cubic cadmium difluoride, at 12 GPa by r²SCAN -> mean electron mass 0.40 m_e; vs observed: CdF2 (Fm-3m) at ambient pressure: electron mass = 0.4 m_e